Calculated properties

C15H16N2O in Cc
functional: r2SCAN+rVV10
average volume of carbon atoms by Bader partitioning: 9.1 Å3
average volume of hydrogen atoms by Bader partitioning: 6.4 Å3
average volume of oxygen atoms by Bader partitioning: 18.5 Å3
average volume of nitrogen atoms by Bader partitioning: 12.8 Å3

Cs2PaU3O12 in R-3m
functional: DFT (r2SCAN)
average volume of cesium atoms by Bader partitioning: 41.9 Å3
average volume of protactinium atoms by Bader partitioning: 15.8 Å3
average volume of uranium atoms by Bader partitioning: 14.6 Å3
average volume of oxygen atoms by Bader partitioning: 17.2 Å3

La$_4$Co$_3$O$_{10}$ in P2$_1$/c, monoclinic
functional: r2SCAN+U
average volume of lanthanum atoms by Bader partitioning: 17.6 Å3
average volume of cobalt atoms by Bader partitioning: 7.6 Å3
average volume of oxygen atoms by Bader partitioning: 11.8 Å3

Ni$_8$Zn$_2$Sn in C2/m, monoclinic
functional: DFT (r2SCAN)
average volume of nickel atoms by Bader partitioning: 11.4 Å3
average volume of zinc atoms by Bader partitioning: 10.9 Å3
average volume of tin atoms by Bader partitioning: 14.7 Å3

Ni$_3$Co$_3$Te$_8$ in R$\bar{3}$m, rhombohedral
functional: DFT (r2SCAN)
average volume of nickel atoms by Bader partitioning: 14.9 Å3
average volume of cobalt atoms by Bader partitioning: 12.0 Å3
average volume of tellurium atoms by Bader partitioning: 26.9 Å3

Cs$_3$NaOs$_2$O$_9$ in P6$_3$/mmc, hexagonal
functional: DFT (r2SCAN)
average volume of cesium atoms by Bader partitioning: 31.3 Å3
average volume of sodium atoms by Bader partitioning: 9.1 Å3
average volume of osmium atoms by Bader partitioning: 9.6 Å3
average volume of oxygen atoms by Bader partitioning: 14.9 Å3

Ba$_6$Ge$_5$N$_2$ in Pmmn, orthorhombic
functional: DFT (r2SCAN)
average volume of barium atoms by Bader partitioning: 29.9 Å3
average volume of germanium atoms by Bader partitioning: 33.1 Å3
average volume of nitrogen atoms by Bader partitioning: 18.8 Å3

C14H9Cl2N3O3S in P-1
functional: r2SCAN+rVV10
average volume of carbon atoms by Bader partitioning: 9.7 Å3
average volume of hydrogen atoms by Bader partitioning: 5.2 Å3
average volume of oxygen atoms by Bader partitioning: 16.5 Å3
average volume of nitrogen atoms by Bader partitioning: 11.4 Å3
average volume of sulfur atoms by Bader partitioning: 29.4 Å3
average volume of chlorine atoms by Bader partitioning: 29.4 Å3

Zr2RhGa8 in P4/mmm
functional: DFT (r2SCAN)
average volume of zirconium atoms by Bader partitioning: 14.9 Å3
average volume of rhodium atoms by Bader partitioning: 18.8 Å3
average volume of gallium atoms by Bader partitioning: 17.2 Å3

BiRu$_2$O$_6$ in P$\bar{3}$1m, trigonal
functional: DFT (r2SCAN)
average volume of bismuth atoms by Bader partitioning: 17.6 Å3
average volume of ruthenium atoms by Bader partitioning: 10.4 Å3
average volume of oxygen atoms by Bader partitioning: 12.8 Å3

YCuAu in Cmcm
functional: DFT (r2SCAN)
average volume of yttrium atoms by Bader partitioning: 15.0 Å3
average volume of copper atoms by Bader partitioning: 18.8 Å3
average volume of gold atoms by Bader partitioning: 25.1 Å3

Na$_2$B$_{29}$ in Imm2, orthorhombic
functional: DFT (r2SCAN)
average volume of sodium atoms by Bader partitioning: 7.6 Å3
average volume of boron atoms by Bader partitioning: 8.1 Å3

Tl2GeSe2S in C2/m
functional: r2SCAN+rVV10
average volume of thallium atoms by Bader partitioning: 30.6 Å3
average volume of germanium atoms by Bader partitioning: 13.9 Å3
average volume of selenium atoms by Bader partitioning: 33.2 Å3
average volume of sulfur atoms by Bader partitioning: 27.9 Å3

Sc$_8$ZnGa$_2$ in C2/m, monoclinic
functional: DFT (r2SCAN)
average volume of scandium atoms by Bader partitioning: 15.8 Å3
average volume of zinc atoms by Bader partitioning: 37.5 Å3
average volume of gallium atoms by Bader partitioning: 35.9 Å3

Zr$_4$In$_3$ in P6/mmm, hexagonal
functional: DFT (r2SCAN)
average volume of zirconium atoms by Bader partitioning: 20.3 Å3
average volume of indium atoms by Bader partitioning: 24.6 Å3

Zr4AuGa3 in Pmm2
functional: DFT (r2SCAN)
average volume of zirconium atoms by Bader partitioning: 16.1 Å3
average volume of gold atoms by Bader partitioning: 27.0 Å3
average volume of gallium atoms by Bader partitioning: 21.9 Å3

HAsO3 in P21/c
functional: r2SCAN+rVV10
average volume of hydrogen atoms by Bader partitioning: 1.7 Å3
average volume of arsenic atoms by Bader partitioning: 7.0 Å3
average volume of oxygen atoms by Bader partitioning: 15.9 Å3

CoAlPaO$_6$ in P312, trigonal
functional: r2SCAN+U
average volume of cobalt atoms by Bader partitioning: 6.5 Å3
average volume of aluminum atoms by Bader partitioning: 3.1 Å3
average volume of protactinium atoms by Bader partitioning: 15.5 Å3
average volume of oxygen atoms by Bader partitioning: 12.0 Å3

SnAs$_2$O$_7$ in P2$_1$/c, monoclinic
functional: DFT (r2SCAN)
average volume of tin atoms by Bader partitioning: 9.6 Å3
average volume of arsenic atoms by Bader partitioning: 7.7 Å3
average volume of oxygen atoms by Bader partitioning: 16.1 Å3

EuHfO3Cl in C2/m
functional: DFT (r2SCAN)
average volume of europium atoms by Bader partitioning: 16.1 Å3
average volume of hafnium atoms by Bader partitioning: 10.3 Å3
average volume of oxygen atoms by Bader partitioning: 14.9 Å3
average volume of chlorine atoms by Bader partitioning: 29.6 Å3

CaLaAg$_4$ in Imm2, orthorhombic
functional: DFT (r2SCAN)
average volume of calcium atoms by Bader partitioning: 15.2 Å3
average volume of lanthanum atoms by Bader partitioning: 24.2 Å3
average volume of silver atoms by Bader partitioning: 25.8 Å3

Sc$_5$Ru$_4$Zn in P4/mmm, tetragonal
functional: DFT (r2SCAN)
average volume of scandium atoms by Bader partitioning: 10.4 Å3
average volume of ruthenium atoms by Bader partitioning: 23.3 Å3
average volume of zinc atoms by Bader partitioning: 22.5 Å3

YbI$_2$ in P$\bar{3}$m1, trigonal
functional: r2SCAN+rVV10
average volume of ytterbium atoms by Bader partitioning: 17.8 Å3
average volume of iodine atoms by Bader partitioning: 49.4 Å3

Bi6CdNb3O18 in P1
functional: DFT (r2SCAN)
average volume of bismuth atoms by Bader partitioning: 18.7 Å3
average volume of cadmium atoms by Bader partitioning: 15.3 Å3
average volume of niobium atoms by Bader partitioning: 9.5 Å3
average volume of oxygen atoms by Bader partitioning: 13.7 Å3